First-principles data

## N(CH3)3 on Ru(0001)
rev-vdW-DF2 results
shortest bond from adsorbate N to surface Ru: 2.31 Å
C-N bond length within the adsorbate: 1.48 Å